Simulation summary

formula	symmetry	case	method	lattice constant a [Å]	lattice constant c [Å]	mean distance from the doped site to its 2 nearest neighbours [Å]	change in volume per atom [%]
K$_2$As$_2$SnS$_6$	P$\bar{3}$	Cl$_{\mathrm{S}}$ center, x_Cl = 5.56%	PBEsol	6.733	7.246	2.803	2.354